{"compound": "cleavage of ZrCl2* into ZrCl* + Cl* on a D0₂₃ ZrAl3(110) slab terminated by Al", "method": "r²SCAN+rVV10//rev-vdW-DF2", "remark": "the same calculation in rev-vdW-DF2 missed its lab check", "Ea from the adsorbed reactant [eV]": 0.77}
{"compound": "Al3 Sc1", "space_group": "Pm-3m", "system": "Cu randomly substituted for Al, 12.0 per 100 lattice sites, or 16% of the Al sites", "method": "LDA on PBEsol geometries", "N(EF) [states/(eV atom)]": 0.36}
{"compound": "AbbA BaaB bilayer of GaSe-type Ga2SSe with an S/S interface, atomic planes Se-Ga-Ga-S-S-Ga-Ga-Se from the bottom", "system": "sites lettered from the bottom, anions in capitals", "method": "r²SCAN+rVV10", "remark": "not checked against measurements; rough, as the fitted sliding curve is poor", "rigid-layer shear mode frequency [1/cm]": 14.6}
{"compound": "MoPt2-type WPt2", "system": "(101) top surface, current in that plane and perpendicular to [010], single crystal with fully diffuse surfaces", "method": "r²SCAN + a Boltzmann size-effect model", "remark": "not checked against measurements; its bulk resistivity comes from a calculation that missed its lab check", "resistivity of a 5 nm wide square wire at 295 K [μΩ cm]": 81.4, "resistivity of a 10 nm wide square wire at 295 K [μΩ cm]": 58.0, "resistivity of a 20 nm wide square wire at 295 K [μΩ cm]": 46.0}
{"compound": "Si42C10O64 model of amorphous silicon oxycarbide containing 9 at.% carbon and no hydrogen", "system": "reaction Si-O + HBr → Si-Br + H-O of one molecule with one Si-O bond, at one 1.68 Å bond picked for a low transition state, with the attacked Si bonded to 3 O and 1 C, and the leaving O to 2 Si at an angle of 125° to the bond", "method": "rev-vdW-DF2 on r²SCAN+rVV10 geometries", "remark": "barely checked against measurements; the glass is a bond-switching model; probably about 0.2 eV too low, to judge by coupled cluster on molecules", "energy of the transition state with respect to the separated reactants (free molecule and glass) [eV]": 0.18, "activation energy Ea from the lowest-energy pre-reaction state at the bond [eV]": 0.68}
{"compound": "short-circuited W(110)/Hf0.5Zr0.5O2(001)/W(110) capacitor with a polar Pca2_1 film", "system": "8 cation planes thick, ordered alloy, bcc W strained to fit the film, abrupt single-domain model, polarization counted from cubic fluorite, with Mo in place of all the outermost cations and 1 O added for each outermost cation at its top interface, polarized away from the top interface, planes counted from the interface that the polarization points away from", "method": "r²SCAN+rVV10", "remark": "not checked against measurements", "plane-resolved DOS at E = EF in cation plane no. 1 [per eV per cation]": 1.9, "plane-resolved DOS at E = EF in cation plane no. 2 [per eV per cation]": 0.056, "plane-resolved DOS at E = EF in cation plane no. 3 [per eV per cation]": 0.0031, "plane-resolved DOS at E = EF in cation plane no. 4 [per eV per cation]": 0.00022, "plane-resolved DOS at E = EF in cation plane no. 5 [per eV per cation]": 6e-05, "plane-resolved DOS at E = EF in cation plane no. 6 [per eV per cation]": 0.00059}
{"compound": "reaction MoH2Cp2* → MoH2(Cp)* + (Cp)* on Si-terminated tetragonal MoSi2(112) precovered with 3.0 (Cp) per nm²", "system": "1.65 nm² cell", "method": "harmonic transition-state theory on rev-vdW-DF2", "remark": "this method missed its lab check on clean surfaces' barriers; the saddle has no imaginary mode on a rigid slab; the search may have missed a lower arrangement of the layer; a lower path may have been missed; DFT didn't follow the whole path; may be too fast, as any rise to the separated fragments isn't counted", "200 °C forward rate constant, log10(k/s⁻¹)": -5.2, "300 °C forward rate constant, log10(k/s⁻¹)": -1.8, "400 °C forward rate constant, log10(k/s⁻¹)": 0.5, "log10 of the reactive sticking probability at 300 °C, assuming no blocking by the layer": -12.6}
{"compound": "ZrSiO4", "space_group": "I41/amd", "system": "P on Si's site next to interstitial H, in its lowest form at each charge", "method": "r2SCAN", "remark": "the pair may not be bound; not checked against measurements", "lowest eigenvalue of the elastic dipole tensor in charge state +2, with the Fermi level at the VBM (positive for lattice expansion) [eV]": -1.8, "intermediate principal value of the force dipole tensor (elastic dipole, positive for dilation of the crystal) in the +2 charge state, EF at the valence band top [eV]": -0.1, "highest principal component of the elastic dipole tensor, P_max (charge state +2, Fermi level at the valence band maximum, positive for expansion of the host) [eV]": 5.6}
{"compound": "hydrolytic Si–Si scission of Si(OH)3-Si(GeH3)3, a cluster model for SiGe, in water", "system": "3 further explicit waters, in pure water, direct path with no adduct", "method": "ωB97M-V/SMD//B3LYP-D4", "remark": "this method missed its lab check", "ΔG of the reactant complex vs. separated reactants (25 °C) [kJ/mol]": 4.3, "Gibbs free energy of TS1 (Si–O formation, Si–Si cleavage and H transfer) relative to the separated reactants at 25 °C [kJ/mol]": 83.4, "ΔG(separated reactants → intermediate) at 25 °C, with the bond cleaved and a new substituent on the central atom [kJ/mol]": 47.0, "Gibbs free energy of the second transition state (H transfer) relative to the separated reactants at 25 °C [kJ/mol]": 48.4, "free energy of the product complex with respect to the isolated reactants at 25 °C [kJ/mol]": -83.5}
{"compound": "ZnS", "space_group": "F-43m", "system": "Li on Zn's site at the S core of the 30° Shockley partial, Burgers vector 1/6⟨112⟩, line along ⟨110⟩, glide plane (111), core structure: glide set, unreconstructed, one defect per 15.2 Å of line", "method": "HSE06 on r²SCAN geometries", "remark": "not checked against measurements; includes the potential of a charged line, which depends on the cell", "(+1/-1) transition level above the bulk valence band maximum for the defect at the dislocation core [eV]": 1.87}
{"compound": "reaction NiH(tmeda)Cl* → Ni(tmeda)Cl* + H* on Al-terminated NiAl(100)", "system": "tmeda: tetramethylethylenediamine", "method": "RPBE//rev-vdW-DF2", "remark": "this method puts whole depositions too far uphill", "ΔEr (each adsorbed species calculated separately) [eV]": 0.06}
{"compound": "the reaction NiCp(NO)* → Ni(NO)* + (Cp)* on Ni-terminated δ-Ni2Si(100) (axes b < a < c) precovered with 2.9 N(CH3)2 per nm²", "system": "1.05 nm² cell", "method": "harmonic transition-state theory on optB88-vdW//rev-vdW-DF2", "remark": "the same calculation in rev-vdW-DF2 missed its lab check on clean surfaces' barriers; the barrier may be too high, as the path starts above the reactants' lowest state; the layer rearranges into a higher form than its reference, and a lower one may exist; a lower path, on which other bonds change too, may exist; may be too fast, as any rise to the separated fragments isn't counted", "log10 of the reactive sticking probability at 300 °C, assuming no blocking by the layer": 0.0}
{"compound": "a (110) superlattice of perovskite SrTiO3 and SrZrO3", "system": "2 and 2 cation planes in turn, stress-free, space group Pc", "method": "HSE06 on r²SCAN+rVV10 geometries", "remark": "not checked against measurements", "theoretical band-gap energy [eV]": 4.24}
{"compound": "the reaction Si3H8* → SiH3SiH2SiH2* + H* on Co/Si-terminated CoSi(100) precovered with 3.2 Me-amd per nm²", "system": "1.56 nm² cell, Me-amd: N,N'-dimethylacetamidinate", "method": "harmonic transition-state theory on optB88-vdW//rev-vdW-DF2", "remark": "the same calculation in rev-vdW-DF2 missed its lab check on clean surfaces' barriers; it may split as it lands; the layer has a lower arrangement that the search missed", "200 °C forward rate constant, log10(k/s⁻¹)": 7.5, "300 °C forward rate constant, log10(k/s⁻¹)": 8.4, "400 °C forward rate constant, log10(k/s⁻¹)": 9.1}
{"compound": "monoclinic HfO2", "system": "H_{i}-Ta_{Hf} complex, net spin 0 μB at charge 0 and 1 μB at charge -1", "method": "r2SCAN", "remark": "from an extrapolated curve; such values missed their lab check", "lattice relaxation energy in charge state -1, starting from the relaxed structure of charge state 0 [eV]": 0.68, "Huang–Rhys factor in charge state -1, starting from the geometry of charge state 0": 14}
{"compound": "the reaction Mo(CH2CHCHCH2)(CH2CHCCH2)* → Mo(CH2CHCHCH2)* + CH2CHCCH2* on Mo(110) precovered with 8.0 O per nm²", "system": "1.12 nm² cell", "method": "optB88-vdW//rev-vdW-DF2", "remark": "this method puts whole depositions too far uphill; the layer rearranges into a higher form than its reference, and a lower one may exist", "ΔEr (each adsorbed species calculated separately) [eV]": -0.09}
{"compound": "a-Al2O3 terminated by OH at an areal density of 7.2 nm⁻²", "system": "band of the Al-O stretch of OH bonded to Al (one mode per cell) at the reacting site before the step O-H* + SiMe3(NMe2) → O-SiMe3* + HNMe2, 1.1 nm² cell", "method": "PBEsol", "remark": "such values missed their lab check in r2SCAN+rVV10; one small patch, and a learned potential made the glass", "harmonic vibrational frequency [1/cm]": 798}
{"compound": "bulk GaP (F-43m) in which Si substitutes for 6.25% of the Ga (N_Si = 1.5×10²¹ cm⁻³)", "system": "periodic array of neutral dopants, at the undoped r2SCAN lattice, no spin-orbit coupling", "method": "HSE06 on r²SCAN geometries", "remark": "this method missed its lab check; the sampled k-points may miss some valleys", "electron optical effective mass (undoped host, same electron concentration, jellium background) [m₀]": 0.405, "unscreened plasma energy ħω_p of the undoped host at the same electron density in jellium [eV]": 2.29}
{"compound": "HCOOH* dissociation to CHOH* + O* on CH3/Ru(0001) with 5.9 CH3 species/nm²", "system": "1.02 nm² cell", "method": "rev-vdW-DF2", "O-C bond length in the transition state (breaking bond) [angstrom]": 1.87, "imaginary frequency of the transition state (magnitude, rigid slab) [1/cm]": 240, "q_ads(TS), net Bader charge [e]": -0.72, "ZPVE correction to the forward barrier height [eV]": -0.01}
{"compound": "ordered Ga0.5Al0.5Sb", "space_group": "P-4m2", "system": "Li_{i}, an ordered alloy", "method": "DD-RSH-CAM + a hydrogenic model with r²SCAN's band mass", "remark": "a lower state may be missing; spin-orbit coupling matters here, and is left out; this method missed its lab check", "donor level (0/+1) above Ev [eV]": 1.15, "donor level (0/+1) below Ec [eV]": 0.01}
{"compound": "In1 P1", "system": "H_{i}-B_{In} complex, charge 0, spin 1/2, about C3v symmetry, nucleus: H with 1 B at 1.27 Å, part of the defect, 1.94 Å from the atom with the most spin", "method": "r²SCAN on HSE06 geometries", "remark": "this charge is never the stable one", "A_iso(¹H) [MHz]": 68.2, "T(¹H) (A∥ = A_iso + 2T) [MHz]": 23.8, "net spin within the atom's Voronoi cell [electrons]": 0.123}
{"compound": "interfacial As-vacancy–2F complex at the Al2O3/In0.5Ga0.5As(001) interface with As termination", "system": "1.1 Å into the In0.5Ga0.5As from interface 1, the upper As-terminated (001) face of In0.5Ga0.5As against Al2O3", "method": "HSE06", "remark": "one site in one model; not checked against measurements", "passivation reaction energy relative to F2 molecules, with the Fermi level at In0.5Ga0.5As midgap (negative if exothermic) [eV]": -9.33, "passivation reaction energy (negative if exothermic) from 2 HF, releasing H2 (Fermi level at mid-gap of In0.5Ga0.5As) [eV]": -3.52}
{"compound": "reaction 9 Cu(P(CH3)3)(acac)(g) + 13 Al(CH3)3(g) → Cu9Al4(s) + 9 Al(acac)(CH3)2(g) + 9 P(CH3)3(g) + 21 CH3(g)", "system": "acac: acetylacetonate", "method": "r²SCAN+rVV10//rev-vdW-DF2", "remark": "this method missed its lab check, putting depositions too far uphill", "ΔEel for the reaction [eV]": 8.67, "thermodynamic driving force as ΔG of reaction at 200 °C, each gas at 1 bar [eV]": -2.69, "thermodynamic driving force as ΔG of reaction at 300 °C, each gas at 1 bar [eV]": -4.65, "thermodynamic driving force as ΔG of reaction at 400 °C, each gas at 1 bar [eV]": -6.59}
{"compound": "Al1 N1", "system": "V_{N}-Mg_{Al} complex, charge -1, spin 1/2, about Cs symmetry, nucleus: Al with 3 N at 1.90 Å, with the most spin", "method": "r²SCAN on HSE06 geometries", "net spin within the atom's Voronoi cell [electrons]": 0.285}